monoclinic HfO2 (P21/c), Lu on Hf's site next to Y on Hf's site, in its lowest form at each charge / r2SCAN (remark: the pair may not be bound; not checked against measurements) / lowest principal value of the defect elastic dipole, q = -2, Fermi energy at the valence-band maximum (expansion positive): 13.0 eV / elastic dipole tensor, middle principal component, q = -2, EF at VBM, positive if the defect expands the lattice: 16.6 eV / maximum eigenvalue of the elastic dipole tensor Pij for q = -2 and EF = E_VBM (positive = expansive): 23.0 eV
theta-Al₂O₃, V_Al-Hf_Al associate, lowest-energy configuration for each charge state / HSE06 (remark: the supercell may bias an open shell's anisotropy; not checked against measurements) / lowest principal value of the defect elastic dipole, q = -1, Fermi energy at the valence-band maximum (expansion positive): -4.1 eV / elastic dipole tensor, middle principal component, q = -1, EF at VBM, positive if the defect expands the lattice: 13.8 eV / maximum eigenvalue of the elastic dipole tensor Pij for q = -1 and EF = E_VBM (positive = expansive): 20.1 eV